Simulation summary

- ZrTa2Al4 (I4/mmm): PBEsol bulk modulus 143 GPa
- NbMoAl2 (P4mm): r2SCAN bulk modulus 156 GPa
- Zr2TiNbN4 (P-6m2): PBEsol bulk modulus 285 GPa
- Ca2MgIn6 (P-3m1): PBEsol bulk modulus 44 GPa
- Ca4PdPt3In2 (P1): r2SCAN bulk modulus 74 GPa
- Ba3MoO6 (C2/m): PBEsol bulk modulus 98 GPa
- HgGePAs (Cc): PBEsol bulk modulus 68 GPa
- Hf4SnC2Se (P-6m2): PET-OMat-S (machine-learned potential) bulk modulus 144 GPa
- Mg2NbN3 (C2/c): PBEsol bulk modulus 153 GPa
- Ag2In4BiSbTe4 (C222): PBEsol bulk modulus 42 GPa
- NbCrW2Os12 (P3m1): MACE-MPA-0 (machine-learned potential) bulk modulus 371 GPa
- MgGaAlSe2Te2 (C2): PBEsol bulk modulus 33 GPa
- ZrGeSeTe3 (Cmc2_1): PET-MAD-S 1.6+D3(BJ) (machine-learned potential) bulk modulus 23 GPa
- Ag5RhCo6Al4 (Fmm2): PET-OMat-S (machine-learned potential) bulk modulus 128 GPa
- LaScCu4 (P6/mmm): PET-OMat-S (machine-learned potential) bulk modulus 77 GPa
- CoNiAu2Sn8 (I4/mmm): r2SCAN bulk modulus 86 GPa
- TaW2S5Se (Cm): HSE06+D3(BJ) bulk modulus 73 GPa
- LiAgHgSnS3Te (P1): PBEsol bulk modulus 42 GPa
- Ca2LaRh (Cmcm): PET-OMAD-S (machine-learned potential) bulk modulus 30 GPa
- K2Cd2STe2 (C2/m): r2SCAN bulk modulus 20 GPa
- CsSbF4 (C2): PBEsol bulk modulus 15 GPa
- TiAuAl (I4mm): PET-MAD-S 1.6 (machine-learned potential) bulk modulus 121 GPa
- NaCdPS4 (I-4): MACE-MPA-0 (machine-learned potential) bulk modulus 24 GPa
- MgPb2SnSe4 (C2/m): PET-MAD-S 1.6 (machine-learned potential) bulk modulus 50 GPa